DFT results

Within r2SCAN+rVV10, a wurtzite GaN (0001) slab model (space group P63mc, 6 cation layers, no substrate) (2×2 surface unit cell, area 35 Å², 1 F⁻ added to the positively charged face and an equal number of H⁺ to the negatively charged face) (remark: not checked against measurements; the relaxation didn't fully converge; without spin, though a triplet is lower in r2SCAN+rVV10; it may have no barrier to the lower form; only metastable) is found to have a mean cation–anion bond length in cation layer 1 (numbered from the positively polarized face) of 1.918 angstrom, a mean cation–anion bond length in cation layer 2 (numbered from the positively polarized face) of 1.945 angstrom, a mean cation–anion bond length in cation layer 3 (numbered from the positively polarized face) of 1.942 angstrom, a mean cation–anion bond length in cation layer 4 (numbered from the positively polarized face) of 1.942 angstrom, a mean cation–anion bond length in cation layer 5 (numbered from the positively polarized face) of 1.938 angstrom and a mean cation–anion bond length in cation layer 6 (numbered from the positively polarized face) of 1.911 angstrom.
Within r2SCAN+rVV10, an antipolar Pbca ZrO2 (210) slab in vacuum (8 cation layers) (orientation given for a 10.1 × 5.3 × 5.1 Å bulk cell, each surface carrying 3 adsorbed H2O per 74 Å²) (remark: not checked against measurements) is found to have a mean nearest-neighbor cation–anion distance in cation layer 1 from the surface (two-face average) of 2.105 angstrom, a mean nearest-neighbor cation–anion distance in cation layer 2 from the surface (two-face average) of 2.149 angstrom, a mean nearest-neighbor cation–anion distance in cation layer 3 from the surface (two-face average) of 2.147 angstrom and a mean nearest-neighbor cation–anion distance in cation layer 4 from the surface (two-face average) of 2.151 angstrom.